formula  space group  functional  remark  excess enthalpy over a mechanical mixture of I-42d KGaTe2 and I-42d KInTe2 [meV atom⁻¹]
K2InGaTe4  I-4  SevenNet-0 (machine-learned potential)  doubtful: the cell and its end members may not have kept one structure  0.183